Calculated properties

We ran r²SCAN on NbZrHf2 in #123 and found that its ρλ along the worst axis is 10.5 ×10⁻¹⁶ Ω m².
We ran r²SCAN on ZnNi2La3 in #14 and found that its ρλ along the worst axis is 35.5 ×10⁻¹⁶ Ω m².
When YNaBr4 in #10 is calculated with r2SCAN+rVV10, the effective mass of electrons in the layer plane is 0.85 m₀, the electron DOS effective mass is 3.4 m₀, the effective density of states in the conduction band at 300 K is 1.6e+20 cm^-3, the energy offset of the second conduction band from the first is 1.20 eV, the valence-band hole effective mass is 1.6 m₀ and the mh* (∥ layers) is 3.1 m₀.
When Co2ZrGa in P63/mmc is calculated with r²SCAN, the ρλ along the worst axis is 29.3 ×10⁻¹⁶ Ω m².
We ran r²SCAN on GaV12As3 in #47 and found that its density of states at the Fermi energy is 1.01 per eV per atom.
We ran r²SCAN on IrNi3 in #139 and found that its atomic volume is 11.6 Å³ per atom.
We ran r²SCAN on Sn2Ir2Ba in #129 and found that its formation energy per atom is -0.48 eV per atom.
When YAg2KBr6 in #146 is calculated with HSE06, the calculated electronic band gap is 3.42 eV.
We ran r2SCAN+rVV10 on VNp2K2S6 in #12 and found that its V quadrupolar coupling constant CQ (absolute value) is 2.56 MHz and its highest nuclear quadrupole resonance frequency of vanadium is 0.544 MHz.
We ran r²SCAN on AgNiMg4La2 in #38 and found that its density of states at the Fermi energy is 0.49 per eV per atom.
When Bi2HgFr4 in #166 is calculated with r2SCAN+rVV10, the atomic volume is 57.7 Å³ per atom.
We ran r²SCAN on KErS2O8 in #14 and found that its minimum sulfur–oxygen bond distance d_min is 1.47 Å, its minimum erbium–oxygen bond distance d_min is 2.22 Å and its minimum potassium–oxygen bond distance d_min is 2.59 Å.